Computed values

r2SCAN predicts that DyFeBr [R3̄m] (remark: 4f moments left out; the magnetic order is undecided) has a net magnetic moment of 0.39 μB/atom. rev-vdW-DF2 predicts that half-Heusler LaPtBi has a net magnetic moment of 0.00 μB/atom. r2SCAN gives Ti4NbN5 [I4/m] a net magnetic moment of 0.00 μB/atom. r2SCAN gives TmBiO3 [Ibca] (remark: 4f moments left out) a net magnetic moment of 0.00 μB/atom. r2SCAN predicts that HfNiSi [Pnma] has a net magnetic moment of 0.00 μB/atom. r2SCAN predicts that HfCoAl2 [Cmcm] has a net magnetic moment of 0.00 μB/atom. r2SCAN predicts that SrLaTa₂O₃N₃ [P1] has a net magnetic moment of 0.00 μB/atom. r2SCAN predicts that La₂Rh₄Sb₃ [Cmce] has a net magnetic moment of 0.00 μB/atom. r2SCAN gives Nb5W2 [I4/mmm] a net magnetic moment of 0.00 μB/atom. PBEsol gives Cr₄₇SiC₄₈ [P6̄2m] a net magnetic moment of 0.00 μB/atom. r2SCAN gives YPd₈ [I4/mmm] a net magnetic moment of 0.00 μB/atom. r2SCAN gives NbNi₄ [I4/m] a net magnetic moment of 0.00 μB/atom.